Computed values

Li2HgSiSe3Te (Cm, No. 8)
functional: rMS-RPBEl
calculated band gap: 1.27 eV